Formula, Space group, System, Functional, Result, experimental value
fcc Pt, -, +0.5% biaxial strain in the (110) plane, DFT (r2SCAN), ρ(300 K) 10.3 μΩ·cm, unstrained Pt (Fm-3m): resistivity = 10.5 μΩ cm (bulk)
ordered In₀.₄Al₀.₆P, "I4̄m2, #119", at 3 GPa, PET-MAD-S 1.6 (machine-learned potential), volume per atom 21.7 Å^3/atom, -
intermetallic Sr₂MgAg, "R3m, #160", -, PET-OMat-S (machine-learned potential), volume per atom 38.9 Å^3/atom, -
niobium tungsten sulfide Nb₃WS₈, "R3m, #160", -, rVV10, B_0 54 GPa, -